{"compound": "InTiS₂", "space_group": "C2/m", "method": "r²SCAN", "S 3p-band center vs. E_F (occupied states) [eV]": -3.91}
{"compound": "RbFe₂S₃", "space_group": "Cmcm", "method": "r²SCAN", "hole mass parallel to the c-axis [m_0]": 2.9, "hole eff. mass (a direction) [m_0]": 15, "hole effective mass along b [m_0]": 16}